Computed values

SiC (silicon carbide) [P6₃mc], Si_i at the Si-terminated core of the 30° Shockley partial of a basal-plane dislocation, 4H polytype, Burgers vector 1/3⟨1-100⟩, line along ⟨11-20⟩, glide plane (0001), core structure: glide set, with its core atoms paired along the line, one defect per 12.3 Å of line / DFT-r2SCAN / distance of the lowest-energy site from the dislocation core centre, charge state +1: 1.7 angstrom / excess Voronoi cell volume in the defect-free core at its preferred segregation site (charge state +1): 3.3 %
Ge (germanium) [Fd3̄m], Ge interstitial at the 90° Shockley partial dislocation, Burgers vector 1/6⟨112⟩, line along ⟨110⟩, glide plane (111), core structure: glide set, with the double-period reconstruction, one defect per 16.1 Å of line / DFT-r2SCAN / distance of the lowest-energy site from the dislocation core centre, charge state 0: 0.2 angstrom / excess Voronoi cell volume in the defect-free core at its preferred segregation site (charge state 0): 1.4 %